Simulation summary

Q: What does DFT (r2SCAN) give for a Ga atom (with a share of the trapped electrons; neighbours O at 1.86, 1.88 and 1.88 Å; nearest metal In at 2.70 Å; 3.15 Å from the defect) at interstitial H (charge -1; as a hydroxyl; nearest metals In at 2.4 Å, In at 2.5 Å, Zn at 2.6 Å, Zn at 2.8 Å and Ga at 3.1 Å) in amorphous InGaZnO4 of low density (5.24 g/cm³) (remark: a learned potential made the glass; metals trap two of the electrons, and in HSE06 such forms are almost never as stable as charge +1; includes a lasting rearrangement of the glass)?
A: The excess s-electron population in the atomic sphere over that of the same atom in the absence of the defect is 0.07.